crystal  space group  method  remark  result
orthorhombic V2NaO5  Pmn21, no. 31  r2SCAN+U  -  heat of formation -2.42 eV per atom
MgHgSe2  Cm  r2SCAN+rVV10  -  Hg 5d electron count per atom (filled states) 10; DOS-weighted average of E − E_VBM over occupied Hg 5d states -6.20 eV; Se 4p electron count per atom (filled states) 5.2; DOS-weighted average of E − E_VBM over occupied Se 4p states -2.02 eV
monoclinic PaCdRb2Se4  P2/m, no. 10  HSE06  -  calculated smallest direct gap 2.12 eV
rhombohedral Al3CoY2  R-3m, no. 166  r²SCAN  metallic, and in good metals electrons carry most of the heat  ratio of bulk to shear moduli (K/G) 1.40; longitudinal sound velocity 6.02 km/s; transverse sound velocity 3.64 km/s; Debye sound velocity vD 4.02 km/s; Debye temperature (ΘD) 449 K; glass limit of κ_lat 1.0 W/(m K)
monoclinic Zn2IrSc8  C2/m, no. 12  r²SCAN  -  mean atoms-in-molecules (AIM) charge on Sc 1.19 e; mean atoms-in-molecules (AIM) charge on Ir -4.01 e; mean atoms-in-molecules (AIM) charge on Zn -2.77 e
monoclinic Cr2MnK2S6  C2/m, no. 12  r²SCAN  -  second-order elastic constant C46 9.0 GPa
BaSr2S3  Immm  r2SCAN+rVV10 shifted to the HSE06 gap  -  RI at 589 nm (along a) 2.16; refractive index along the b axis at 589 nm 2.17; c-axis refractive index at 589 nm 2.17
SrMg4Au5  P4/mmm  r²SCAN  -  heat of formation -0.61 eV per atom